Computed values

Calculations on Au (111) deposited on Sr-ended orthorhombic perovskite-type SrZrO3 (101) with r2SCAN+rVV10 with HSE06 band edges yield an n-type Schottky barrier of 2.87 eV.